Calculated properties

AM05 predicts that Al$_3$Hg$_3$Sb$_3$SO$_2$ (Cm) (remark: doubtful: it includes the strain energy of another functional's geometry) has a ΔE$_f$ of -0.4 eV/atom. DFT-HSE06 predicts that Ni$_3$IrTi$_2$ (R-3m) (remark: doubtful: it includes the strain energy of another functional's geometry) has a ΔE$_f$ of -0.4 eV/atom. rMS-RPBEl predicts that GaAlCr$_6$N$_2$ (Fm-3m) has a ΔE$_f$ of -0.1 eV/atom. DFT-HSE06 gives Cd2HgZn3Se6 (P3m1) (remark: doubtful: it includes the strain energy of another functional's geometry) a ΔE$_f$ of -0.7 eV/atom. SevenNet-0 (machine-learned potential) predicts that InAu$_2$ (I4/mcm) has a ΔE$_f$ of -0.2 eV/atom. BEEF-vdW predicts that AgLiPd$_2$Nb$_2$ (Amm2) has a ΔE$_f$ of 0.1 eV/atom. PET-MAD-S 1.6 (machine-learned potential) gives Al$_3$ZnSc$_2$ (R-3m) a ΔE$_f$ of -0.5 eV/atom. PET-OMAD-S (machine-learned potential) gives CaIn3 (Fm-3m) a ΔE$_f$ of -0.3 eV/atom.